Simulation summary

YHOSe (P21/m), (010) surface, 9.9 Å film | DFT (PBEsol) | computed minimum vertical band gap 2.610 eV